Computed values

According to PBEsol+D3, Cu2AlGaTe4 (I-4) (remark: doubtful: it includes the strain energy of another functional's geometry) has a formation energy referenced to the I-42d phases of CuAlTe2 and CuGaTe2 of 0.558 meV atom⁻¹.